Calculated properties

clean (010)-oriented NiSi surface (Pnma convention, b shorter than a and c), surface Ni atom (bonded to 3 Si, and to N of the adsorbate; level with the adsorbate-free surface's top heavy atom) beside intact adsorbed NO, coverage 0.89 per nm² by RPBE ΔSCF on r2SCAN+rVV10 geometries (remark: its lab check passed, but had no case like this; the thin slab distorts; the surface is metastable, as it has a lower form; its calibration, in a metal, may not carry over; at best metastable, as a reacted form is lower) -> BE(Ni 2p3/2) relative to the Fermi edge with single-line experimental calibration 852.68 eV